DFT results

Q: What does RPBE give for TiMoN2 (space group #187) (on the lattice of ZrMoN2)?
A: The density of electronic states g(E) within roughly 0.2 eV on either side of the Fermi level is 0.672 states/eV per atom and the Fermi-surface average of vF is 1.968 10⁵ m/s.

Task: estimate the PBE+U result for RbFeB3O6 (space group #2).
Answer: calculated gap between occupied and unoccupied bands at the sampled k-points (may overestimate the band gap, reported as 0 below 0.1 eV) 3.57 eV

Task: estimate the DFT (PBE) result for VSiC2 (space group #156) (spins alternating (10-10) planes).
Answer: density 3.849 g/cm^3 and mean NN distance 1.914 angstrom

Task: estimate the MACE-MPA-0 (machine-learned potential) result for Ru2Ni3Zn (space group #123) (remark: without LO-TO splitting).
Answer: maximum zone-center phonon frequency (no LO-TO splitting) 225 1/cm

Q: What does DFT-LDA give for MnHg2Te3 (space group #8) (+3% shear strain between [010] and [001])?
A: The magnetic moment per atom is 0.00 μB/atom.

Task: estimate the LDA (VWN) result for BiSbSTe2 (space group R3m).
Answer: calculated minimum vertical band gap 0.475 eV

Task: estimate the HSE06 hybrid DFT result for InGaAl2P4 (space group R3m) (-2% biaxial strain in the (0001) plane).
Answer: calculated Eg 1.66 eV

Q: What does DFT (PBEsol) give for Ti (space group Fm-3m)?
A: The density is 4.762 g/cm^3, the mean NN distance is 2.869 angstrom, the lattice parameter a is 4.057 angstrom and the shortest interatomic distance involving Ti is 2.869 angstrom.
When Ti (P63/mmc) is measured, the density is 4.5 g/cm³ (298 K). When Ti (fcc, Fm-3m) is measured, a = 4.02 Å (film, nanostructure, nanocrystalline, initial growth stage, ion-beam sputtered).